Simulation summary

Crystal; Space group; Case; Method; Remark; Result
(101) face of α-cristobalite (SiO2) bearing 4.9 single silanols (≡Si–OH) per square nanometre; -; "reaction O-AlMeCl* + N2H4 → O-AlCl(NHNH2)* + CH4 (co-reactant's ligand exchange; following O-H* + AlMe2Cl → O-AlMeCl* + CH4; the grafted Al is bonded to one O and one OH of the surface), calculated in a cell of 1.63 square nanometers"; transition-state theory on RPBE//r²SCAN+rVV10; "r2SCAN+rVV10 missed its lab check on barriers; a lower path may exist"; "log10 reaction rate (s⁻¹ per free site, from the gas, 1 Torr, 300 °C) -2.8; log10 reaction rate (s⁻¹ per free site, from the gas, 1 Torr, 400 °C) -2.2; common logarithm of the rate coefficient in s⁻¹ for reaction from the adsorbed state at T = 100 °C -4.4; common logarithm of the rate coefficient in s⁻¹ for reaction from the adsorbed state at T = 200 °C -1.0; common logarithm of the rate coefficient in s⁻¹ for reaction from the adsorbed state at T = 300 °C 1.2; common logarithm of the rate coefficient in s⁻¹ for reaction from the adsorbed state at T = 400 °C 2.7"
H/Ge(100)-(2×1) with H-Ge-Ge-H dimers; -; "etch step (*Ge)Ge(OH)3 + H2O(g) → *GeH + Ge(OH)4(g) (H2O breaking the last Ge-Ge back bond; once the site has reacted with 2 H2O), computational cell spanning 1.28 nm² in the surface plane"; HSE06-D3(BJ)//r²SCAN+rVV10 with a ωB97M-V cluster correction; "not checked against measurements; may include the relief of strain in an etched pit"; "reaction energy from separated reactants to separated products 0.27 eV; reaction energy before product desorption (relative to isolated reactants) -0.28 eV; desorption energy E_des of the volatile product 0.55 eV"
Si3N4 (amorphous, surface F: 4.3 nm⁻², surface NH: 4.3 nm⁻²); -; etch step (*N)2(*NH)SiF + HF(g) → (*N)(*NH)SiF2 + *NH (HF breaking the Si-N back bond (to *N)), fourfold-coordinated Si, initially 1.59 Å from F and 1.69/1.80/1.84 Å from its N neighbors, 1.80 Å bond dissociates, 1.16 nm² simulation cell; HSE06-D3(BJ)//r²SCAN+rVV10; "not checked against measurements; a ligand bridges two atoms, which the equation doesn't show; its edge-sharing tetrahedra may be unusually reactive; one patch of a glass that a learned potential made; one site of one small amorphous model; the surface is metastable, as it has a lower form"; ΔE_rxn from isolated reactants to product -0.27 eV
AlI3 adsorbed on Al-terminated Al3Ta(110) precovered with 8.6 Cl per nm²; -; 1.4 nm² cell; rev-vdW-DF2; "the surface itself rearranges; the layer rearranges into a lower form than its reference; the layer has a lower arrangement that the search missed; may include a further rebuilding of the surface"; Al–I bond distance in the adsorbate 2.52 angstrom
the reaction CH3NCH* → CH3NC* + H* on Si-terminated Mo5Si3(110); -; -; r²SCAN+rVV10//rev-vdW-DF2; not checked against measurements; reaction energy for separately adsorbed reactants and products 0.39 eV
4H-carborundum; P63mc; complex formed by substitutional magnesium on the silicon site and substitutional beryllium on the silicon site, both defect sites at hexagonal (h) Si positions, net magnetization 2 μB in charge state 0 and 1 μB in charge state -1, with charge state -1 in a metastable structure; HISS + one-dimensional multiphonon theory with HSE06 coupling; "the spin is unsure; such values missed their lab check badly, and real capture can be far faster"; direct nonradiative multiphonon hole capture cross section at T = 300 K, initial charge state -1 5.7e-15 cm²
MgO; Fm-3m; B on Mg's site next to Sc on Mg's site, charge +1, Cs symmetry, local vibrational mode: the highest of 3; r2SCAN; -; "fraction of the mode's kinetic energy localized on the defect's B atom 0.67; kinetic energy distribution (KED) fraction for the more strongly contributing of 2 O atoms located 1.54 Å from the defect B 0.11; kinetic energy distribution (KED) fraction for the more weakly contributing of 2 O atoms located 1.54 Å from the defect B 0.08; fraction of the mode's kinetic energy on one O atom 1.55 Å from the defect B atom 0.04; angle between ⟨110⟩ and the displacement of the defect B atom 18 °"
hydroxylated bixbyite Y2O3(111) (3.1 bridging OH nm⁻²); -; "reaction O-Y(MeCp)2* + H2O → O-Y(MeCp)(OH)* + MeCpH (co-reactant's ligand exchange; following O-H* + Y(MeCp)3 → O-Y(MeCp)2* + MeCpH; the grafted Y is bonded to one O and one OH of the surface), cell cross-section 1.94 nm² parallel to the surface"; r²SCAN+rVV10; -; d_Y-O (new bond, final state) 2.04 angstrom